DFT results

We ran ωB97X-D3(BJ) on gaseous MgCp(iPr)⁺ (doublet, cation of: (cyclopentadienyl)(isopropyl)magnesium) and found that its Mg Hirshfeld charge is 0.63 e, its Hirshfeld charge of the cyclopentadienyl ligand is -0.05 e, its net Hirshfeld charge on the isopropyl fragment is 0.42 e, its unpaired spin population on magnesium from Hirshfeld analysis is 0.11, its Hirshfeld spin population on the Cp ligand is 0.01 and its iPr ligand Hirshfeld spin population is 0.88.
We ran ωB97X-D3(BJ) on gaseous MgPhCl (name: chloro(phenyl)magnesium) and found that its Mg Hirshfeld charge is 0.68 e, its q_Hirshfeld(C6H5) is -0.30 e and its Cl Hirshfeld charge is -0.38 e.